DFT results

At the DFT (PBEsol) level, CuCNTe (R3m, no. 160) shows a hole effective mass (harmonic mean over directions) of 0.316 m_0, an arithmetic mean of the Voigt and Reuss shear moduli of 14.13 GPa, a Young's modulus (Voigt–Reuss–Hill average) of 38.16 GPa, an elastic stiffness constant C11 of 52.20 GPa and an elastic stiffness constant C12 of 27.90 GPa.
At the r2SCAN meta-GGA level, LaAl₃O₆ (P3m1, no. 156) (remark: doubtful) shows a hole effective mass (harmonic mean over directions) of 1.567 m_0.
According to DFT-LDA, Tl2CsScF6 (I4/m) (remark: doubtful) has a hole effective mass (harmonic mean over directions) of 1.412 m_0.
According to AM05, ZnCdSn₂O₆ (R3, no. 146) has a hole effective mass (harmonic mean over directions) of 2.549 m_0.